Simulation summary

Pb0.255Ba0.745S [#225], chemically disordered alloy; r2SCAN+rVV10; ΔHf -1.99 eV atom⁻¹
orthorhombic MoO3, Cu interstitial (Cu_i); r2SCAN+rVV10 with HSE06 band edges (remark: further charges may be stable); ZPL position for hole capture by a center of charge +1 1.85 eV; Franck-Condon shift dFC for capture of a hole by a center of charge +1 0.85 eV; mean phonon energy of the q → q + 1 hole-capture transition with q = +1 60 meV; classical barrier height Eb for nonradiative h⁺ capture at q = +1 0.30 eV; free-to-bound emission peak (radiative hole capture, initial q = +1) 1.01 eV; free-to-bound emission linewidth at 300 K (hole capture in charge state +1) 0.59 eV
S2Sc2Te [#71], Te-on-S antisite defect (TeS), at the chemical potential limit most favorable to the defect; r2SCAN+rVV10 with HSE06 band edges; defect formation energy E^f for a mid-gap Fermi level 0.40 eV
calcite-type CMgO3, Sc at the Mg position (ScMg); HSE06; (0/+) level relative to the valence band maximum 5.72 eV; (0/+) level's depth below the conduction band minimum 1.44 eV; (-/0) level relative to the valence band maximum 5.92 eV; (-/0) level's depth below the conduction band minimum 1.24 eV; (2-/-) level relative to the valence band maximum 7.03 eV; (2-/-) level's depth below the conduction band minimum 0.13 eV
Ge4SiS6 [Cc], (100) surface, ending in GeS over S, from the bulk band edges; HSE06; VBM depth below vacuum 5.86 eV
La2O3, interstitial Al diffusion, hexagonal, +1 charge state; r2SCAN (remark: The lowest form's or the saddle's largest moves, in the smaller cell and then in HSE06, add up to over 0.8 Å, so HSE06's value is less sure; this method missed its lab check); Em in the (0 0 1) plane 1.10 eV
SZn, interstitial As diffusion, zinc-blende, +1 charge state; CCSD(T) embedded in RPA+ (remark: this method missed its lab check); ΔEm for three-dimensional migration 0.81 eV
CaO6SnTe (10-12) [#163], terminated by 2 O, with O beneath, from the bulk band edges; r2SCAN; EA 4.46 eV
GaHfIrRu (100) [#216], terminated by a half-occupied layer of RuIr, with HfGa beneath; r2SCAN; specific surface energy 2.69 J/m²
Ru2Si3 [#60], H interstitial (H_i); r2SCAN with HSE06 band edges; (0/+) level relative to the valence band maximum 1.09 eV; (0/+) level's depth below the conduction band minimum 0.01 eV
Zr5S8 [R-3m], (0001) surface, ending in 3 S over S; r2SCAN; WF 5.35 eV
Bi4Ge3O12 [I-43d], Ni on Ge's site; r2SCAN with HSE06 band edges (remark: further charges may be stable); (0/+) level relative to the valence band maximum 0.71 eV; (0/+) level's depth below the conduction band minimum 4.25 eV; (-/0) level relative to the valence band maximum 1.23 eV; (-/0) level's depth below the conduction band minimum 3.73 eV; (2-/-) level relative to the valence band maximum 2.56 eV; (2-/-) level's depth below the conduction band minimum 2.40 eV
BiMnGeO5 [C2/c], (001) surface, ending in half a plane of Mn over O, from the bulk band edges; r2SCAN+U; VBM depth below vacuum 6.61 eV
AgIn5S8 [F-43m], In on S's site, site 16e at 0.38 0.38 0.38; HSE06 (remark: further charges may be stable); (2+/3+) level relative to the valence band maximum 0.85 eV; (2+/3+) level's depth below the conduction band minimum 0.10 eV; (+/2+) level relative to the valence band maximum 0.90 eV; (+/2+) level's depth below the conduction band minimum 0.05 eV; (0/+) level relative to the valence band maximum 0.94 eV; (0/+) level's depth below the conduction band minimum 0.01 eV
Br2LaS2Sb [#14], F at the S position (FS), reduced coordinates (0.16, 0.07, 0.81), position 4e; r2SCAN+rVV10 with HSE06 band edges; (0/+) level relative to the valence band maximum 1.59 eV; (0/+) level's depth below the conduction band minimum 1.40 eV; (-/0) level relative to the valence band maximum 2.61 eV; (-/0) level's depth below the conduction band minimum 0.38 eV
monoclinic O2Zr, Sc at the Zr position (ScZr), at the chemical potential limit most favorable to the defect; r2SCAN with HSE06 band edges; defect formation energy ΔHD,q (q = -1, EF = EV) 2.57 eV
wurtzite GaN, In–F defect pair (In_Ga–F_i); HSE06 (remark: In_Ga–F_i can rearrange into a lower defect; shallow levels aren't counted); lowest stable charge state -1 e
AsGa, interstitial Cr diffusion, zinc-blende, +1 charge state, unpaired electrons: 5; r2SCAN; ΔEm for three-dimensional migration 0.46 eV
Cu2MgSiS4 [Pmn21], Er on Cu's site; r2SCAN with HSE06 band edges; ZPL position for hole capture by a center of charge 0 1.56 eV; Franck-Condon shift dFC for capture of a hole by a center of charge 0 0.69 eV; mean phonon energy of the q → q + 1 hole-capture transition with q = 0 26 meV; classical barrier height Eb for nonradiative h⁺ capture at q = 0 0.28 eV; free-to-bound emission peak (radiative hole capture, initial q = 0) 0.88 eV; free-to-bound emission linewidth at 300 K (hole capture in charge state 0) 0.46 eV
Cu2Ga2TeSe3 [C2], (11-1) surface, ending in CuGaTeSe over Cu, from the bulk band edges; HSE06; VBM depth below vacuum 5.42 eV
CoAl2O4 [Fd-3m], (110) surface, ending in half a plane of Al over O; r2SCAN+U; height of occupied surface states above the valence-band maximum (VBM) 0.65 eV; bulk CBM minus lowest unoccupied surface-state energy 0.82 eV; mean of the two principal surface stresses (tension positive) 0.4 N/m
LuHoGe2O7 [#92], chemically disordered alloy; r2SCAN; ΔHf -2.85 eV atom⁻¹
Cu3Sb4Tb3 [#220], Mg at the Tb position (MgTb), at the chemical potential limit most favorable to the defect; r2SCAN with HSE06 band edges; defect formation energy ΔHD,q (q = 0, EF = EV) 0.94 eV; defect formation energy ΔHD,q (q = -1, EF = EV) 0.96 eV
CrN2Sc (10-11) [#166], terminated by a half-occupied layer of N, with a half-occupied layer of Cr, a half-occupied layer of N and Sc beneath; r2SCAN; bulk CBM minus lowest unoccupied surface-state energy 0.90 eV; mean of the two principal surface stresses (tension positive) 2.3 N/m